Computed values

Ni3Rh (space group Pm-3m, #221) was studied in PBEsol, where its θ_D from the mean sound velocity equals 475.9 K.
Mg2BN2Cl (space group C2/c, #15) was studied in B3LYP, where its θ_D from the mean sound velocity equals 498.1 K.